Calculated properties

C absorbed interstitially just beneath the TiSi(210) surface with Si/Ti termination (axes b < c < a, 1.0 C atoms/nm², most stable site 2.15 to 4.3 Å deep) was studied in rev-vdW-DF2, where its lowest of the three vibrational frequencies of C (host atoms fixed) equals 367 1/cm, its C local vibrational mode (LVM) frequency, middle of three, host frozen equals 626 1/cm and its C local vibrational mode (LVM) frequency, highest of three, host frozen equals 669 1/cm.